Computed values

Within HSE06 hybrid DFT, a 2D form of BrCl2Fe2I5Mg2 (remark: doubtful: it includes the strain energy of another functional's geometry) is found to have a mixing enthalpy ΔH_mix with respect to MgFeClBr3 and MgFeClI3 in the same 2D structure of 0.174 meV atom⁻¹.